Computed values

| compound | system | theory | remark | lower bound on log10 of the ratio of uptake rates, Cu(111) to SiOCH, at 250 °C | lower bound on log10 of the ratio of uptake rates, Cu(111) to SiOCH, at 350 °C | upper bound for the uptake rate on Cu(111) relative to that on SiOCH, as log10, at 250 °C | upper bound for the uptake rate on Cu(111) relative to that on SiOCH, as log10, at 350 °C |
|---|---|---|---|---|---|---|---|
| clean Cu(111) vs. methylated amorphous SiO2 as a proxy for SiOCH, with Si-CH3 and OH densities of 2.8 and 1.4 nm⁻² | initial uptake of tricarbonyl(2,3-dimethylbutadiene)ruthenium after the inhibitor 3-hexyne (100 Pa; a full layer wherever it stays), under 10 Pa of precursor | transition-state theory on r²SCAN+rVV10 (no better than guessing on published processes) | this method missed its lab check on sticking probabilities; first steps on ideal surfaces, not a film's selectivity; one patch of a glass that a learned potential made; the limits are for a further step that takes 1 s or no time; the slab may have a lower form; this approach missed its lab check on selectivity; uptake on Cu(111) may be too low; uptake on SiOCH may be too low | -11.3 | -11.7 | -7.2 | -4.9 |